{"formula": "MgZnO2", "sg": "R-3m", "case": "-3% biaxial strain in the (0001) plane", "xc": "DFT-LDA", "calculated band gap [eV]": 2.78, "measured": "Mg0.5Zn0.5O (alloy): band gap = 4.5 eV (film)"}
{"formula": "Ga2MgO6Si", "sg": "P-6m2, no. 187", "case": "at 3 GPa", "xc": "DFT (PBEsol)", "calculated band gap [eV]": 0.93}